First-principles data

- Hf2Ta2C3 (C2/m), (201) surface: DFT (r2SCAN) work function 3.74 eV
- BaPtAs2 (Cmcm), (010) surface: r²SCAN+rVV10 work function 4.57 eV
- FeCo5Ga2 (I4/mmm), (101) surface: DFT (r2SCAN) work function 4.27 eV
- (001) monoclinic Ti₄CO₅ surface (No. 12): DFT (r2SCAN) work function 4.89 eV
- (512̄) monoclinic RaPd₃P₂ surface (No. 12): DFT (r2SCAN) work function 3.13 eV
- (203) monoclinic Mn₄Al₅ surface (No. 12): DFT (r2SCAN) work function 4.50 eV
- V5Pt (C2/m), (101) surface: DFT (r2SCAN) work function 4.65 eV
- (121) orthorhombic NbNiAl surface (No. 74): DFT (r2SCAN) work function 4.34 eV